Sr2Mn(CO3)F5 in No. 14; HSE06; computed direct gap Eg^dir 3.44 eV
La3Ga5GeO14 in No. 150; HSE06; computed direct gap Eg^dir 5.25 eV; computed Eg^SOC 5.22 eV
SrCaZr2O6 in No. 65; HSE06; computed direct gap Eg^dir 4.96 eV; computed Eg^SOC 4.79 eV
CsRbAu4P2 in No. 119; HSE06; computed direct gap Eg^dir 1.44 eV; computed Eg^SOC 1.28 eV; computed minimum direct band gap with spin-orbit coupling 1.28 eV
Cs3UF7 in No. 8; HSE06; computed direct gap Eg^dir 3.69 eV
ThU4O10 in C2; HSE06; computed direct gap Eg^dir 2.70 eV
LiCdSI in R3m; HSE06; computed direct gap Eg^dir 2.77 eV; computed Eg^SOC 2.61 eV; computed minimum direct band gap with spin-orbit coupling 2.61 eV
K4Cr2O7 in No. 5; HSE06; computed direct gap Eg^dir 2.38 eV
SrAlCmO4 in No. 107; HSE06; computed direct gap Eg^dir 4.86 eV; computed Eg^SOC 4.49 eV
Cu2SnS2 in No. 6; HSE06; computed direct gap Eg^dir 1.38 eV; computed Eg^SOC 1.17 eV; computed minimum direct band gap with spin-orbit coupling 1.37 eV
AgV2F12 in No. 2; HSE06; computed direct gap Eg^dir 3.16 eV
Rb2Cr(SO4)2·6H2O in No. 14; HSE06; computed direct gap Eg^dir 3.89 eV
CsNdS2 in No. 194; HSE06 (remark: 4f levels left out); computed direct gap Eg^dir 3.50 eV
Na2CrVN4 in No. 82; HSE06; computed direct gap Eg^dir 0.55 eV
CuCoF5 in No. 71; r²SCAN+U; computed direct gap Eg^dir 1.68 eV
RbCrTeO6 in No. 149; HSE06; computed direct gap Eg^dir 2.68 eV; computed Eg^SOC 2.60 eV
Ba2P2TeO9 in No. 2; GW (G₀W₀@r²SCAN); computed direct gap Eg^dir 6.36 eV; QP weight at the VBM 0.79; Z_CBM 0.84; computed Eg^SOC 6.29 eV; computed minimum direct band gap with spin-orbit coupling 6.32 eV
CsLuSe2 in No. 166; r²SCAN+rVV10; computed direct gap Eg^dir 2.80 eV
C18H19NO2 in P-1; HSE06; computed direct gap Eg^dir 4.17 eV; computed Eg^SOC 4.17 eV
Pa3IBr7 in No. 156; HSE06; computed direct gap Eg^dir 0.98 eV
C16H18CuO10 in No. 2; HSE06; computed direct gap Eg^dir 3.94 eV
Na2Ti(OH)6 in R-3; HSE06; computed direct gap Eg^dir 5.28 eV; computed Eg^SOC 5.23 eV
Tl3NbSe3S in No. 160; HSE06; computed direct gap Eg^dir 2.50 eV; computed Eg^SOC 2.16 eV; computed minimum direct band gap with spin-orbit coupling 2.31 eV
KSb2Cl7 in No. 2; HSE06; computed direct gap Eg^dir 4.35 eV; computed Eg^SOC 4.18 eV; computed minimum direct band gap with spin-orbit coupling 4.27 eV